Calculated properties

formula & system & theory & remark & quadrupole coupling C_Q of ⁷¹Ga [MHz] \\
\hline
amorphous phase of InGaZnO$_4$ (3 K/ps quench) & Ga atom (bonded to 4 O; 3.31 Å from the defect) at an O vacancy (charge +2; the missing O was bonded to 2 In and 1 Ga; nearest metals In at 2.0 Å, Ga at 2.1 Å, Ga at 2.5 Å, In at 2.7 Å and Ga at 3.3 Å) & LAK on r²SCAN geometries & such values missed their lab check; a learned potential made the glass & 12.0 \\
amorphous gallium-zinc oxide (1:2 Ga:Zn) & Ga atom (bonded to 4 O; 2.72 Å from the defect) at interstitial H (charge -1; as a hydroxyl; nearest metals Zn at 2.5 Å, Zn at 2.6 Å, Ga at 2.7 Å, Zn at 2.7 Å and Ga at 2.7 Å) & LAK on r²SCAN geometries & such values missed their lab check; a learned potential made the glass; metals trap two of the electrons, and in HSE06 such forms are almost never as stable as charge +1; includes a lasting rearrangement of the glass & 19.0 \\
amorphous In-Ga-Zn oxide (In:Ga:Zn = 2:1:2) & Ga atom (bonded to 5 O; 2.75 Å from the defect) at an O vacancy with one H 3.2 Å away (charge -1; as H on metal; the missing O was bonded to 1 In, 1 Ga and 2 Zn; the metals nearest to the vacant site are Ga at 1.5 Å, In at 1.9 Å, Zn at 2.2 Å, In at 3.0 Å and In at 3.6 Å) & HSE06 on r²SCAN geometries & such values missed their lab check; a learned potential made the glass; metals trap two of the electrons, and in HSE06 such forms are almost never as stable as charge +1 & 24.2 \\
amorphous In-Ga-Zn oxide (In:Ga:Zn = 1:4:1) & Ga atom (bonded to 5 O at 1.89 to 2.02 Å), defect-free, quenched sample 3 & HSE06 on r²SCAN geometries & such values missed their lab check; a learned potential made the glass & -12.7 \\